When TaW4MoN6 (No. 187) (+3% (11-20) biaxial strain) is calculated with PET-MAD-S 1.6 (machine-learned potential), the cell volume per atom is 10.6 Å³/atom.
We ran r2SCAN on LaCo (No. 63) and found that its cell volume per atom is 22.9 Å³/atom.